Calculated properties

crystal  system  theory  remark  result
the gas-phase ligand exchange NiCl2 + SiH2I2 → NiClI + SiH2ClI  -  PBE0-D3(BJ)//ωB97X-D3(BJ)  not checked against measurements  activation enthalpy ΔH‡ at 298 K for the triplet pathway from isolated reactants -3.4 kJ mol⁻¹
gas-phase abstraction pathway from IrH(PF3)4 + NH2 to Ir(PF3)4 + NH3  -  r2SCAN-D4//ωB97X-D3(BJ)  the same calculation in ωB97M-V missed its lab check on activation energies; strong spin-orbit coupling is left out  activation enthalpy at 298 K relative to the separated reactants on the doublet surface -16.1 kJ mol⁻¹
Sn(CH3)4 + CH3CH2OH → Sn(CH3CH2O)(CH3)3 + CH4 (gas-phase protonolysis)  -  ωB97M-V//ωB97X-D3(BJ)  this method missed its lab check on activation energies  enthalpy of the singlet transition state relative to the separated reactants at 298 K 130.5 kJ mol⁻¹
the gas-phase oxidative addition Ir(Me-amd)(CO) + H2O → IrH(Me-amd)(OH)(CO)  Me-amd: N,N'-dimethylacetamidinate  ωB97M-V//ωB97X-D3(BJ)  this method missed its lab check on activation energies  enthalpy of the singlet transition state relative to the separated reactants at 298 K -34.7 kJ mol⁻¹
the gas-phase ligand exchange GeCl4 + In(CH3)3 → GeCl3CH3 + In(CH3)2Cl  -  PBE0-D3(BJ)//ωB97X-D3(BJ)  not checked against measurements  enthalpy of the singlet transition state relative to the separated reactants at 298 K 60.2 kJ mol⁻¹
protolytic cleavage of a ligand from Co(CH2CHCH2)(CO)3 by CH3CH(CH3)OH yielding Co(CH3CH(CH3)O)(CO)3 and CH3CHCH2 in the gas phase  -  PBE0-D3(BJ)//ωB97X-D3(BJ)  the same calculation in ωB97M-V missed its lab check on activation energies  enthalpy of the singlet transition state relative to the separated reactants at 298 K 90.3 kJ mol⁻¹
the gas-phase protolysis AlCl3 + HBr → AlBrCl2 + HCl  -  r2SCAN-D4//ωB97X-D3(BJ)  the same calculation in ωB97M-V missed its lab check on activation energies; the saddle lies below the separated products  enthalpy of the singlet transition state relative to the separated reactants at 298 K -30.2 kJ mol⁻¹
the gas-phase oxidative addition Rh(Me-amd)(CO)2 + SiH2Cl2 → RhH(Me-amd)(SiHCl2)(CO)2  Me-amd: N,N'-dimethylacetamidinate  ωB97M-V//ωB97X-D3(BJ)  this method missed its lab check on activation energies  enthalpy of the singlet transition state relative to the separated reactants at 298 K 30.1 kJ mol⁻¹
gas-phase protolysis TiCpCl3 + HBr → TiCpBrCl2 + HCl  -  PBE0-D3(BJ)//ωB97X-D3(BJ)  the same calculation in ωB97M-V missed its lab check on activation energies  enthalpy of the singlet transition state relative to the separated reactants at 298 K 41.6 kJ mol⁻¹
gas-phase protolysis MoH2Cp2 + (CH3)2NNH2 → MoH(CH3N(CH3)NH)Cp2 + H2  -  PBE0-D3(BJ)//ωB97X-D3(BJ)  the same calculation in ωB97M-V missed its lab check on activation energies  enthalpy of the singlet transition state relative to the separated reactants at 298 K 250.1 kJ mol⁻¹
the gas-phase protolysis WO(OH)Cl3 + H2O → WO(OH)2Cl2 + HCl  -  CCSD(T)//ωB97X-D3(BJ)  the same calculation in ωB97M-V missed its lab check on activation energies; its basis overbinds saddles with such heavy atoms, so the barrier is probably too low  enthalpy of the singlet transition state relative to the separated reactants at 298 K -3.3 kJ mol⁻¹
the gas-phase abstraction Ir(EtCp)(CO)2 + Cl → Ir(cyclo[C(CH2CH2)CHCHCHCH])(CO)2 + HCl  -  ωB97M-V//ωB97X-D3(BJ)  this method missed its lab check on activation energies; the saddle lies below the separated products  activation enthalpy at 298 K relative to the separated reactants on the doublet surface -14.9 kJ mol⁻¹
the gas-phase oxygen transfer Mo(EtCp)2 + N2O → MoO(EtCp)2 + N2  -  ωB97M-V//ωB97X-D3(BJ)  this method missed its lab check on activation energies; a far lower saddle may exist  activation enthalpy ΔH‡ at 298 K for the triplet pathway from isolated reactants -16.3 kJ mol⁻¹
gas-phase protolysis WH2Cp2 + HN(CH3)2 → WH(N(CH3)2)Cp2 + H2  -  ωB97M-V//ωB97X-D3(BJ)  this method missed its lab check on activation energies  enthalpy of the singlet transition state relative to the separated reactants at 298 K 264.2 kJ mol⁻¹
the gas-phase oxidative addition Ru(C2H5)Cp(CO) + HBr → RuH(C2H5)CpBr(CO)  -  r2SCAN-D4//ωB97X-D3(BJ)  the same calculation in ωB97M-V missed its lab check on activation energies  enthalpy of the singlet transition state relative to the separated reactants at 298 K 22.7 kJ mol⁻¹
the gas-phase protolysis Si(NH2)(OCH3)3 + NH3 → Si(NH2)2(OCH3)2 + CH3OH  -  PBE0-D3(BJ)//ωB97X-D3(BJ)  the same calculation in ωB97M-V missed its lab check on activation energies  enthalpy of the singlet transition state relative to the separated reactants at 298 K 93.6 kJ mol⁻¹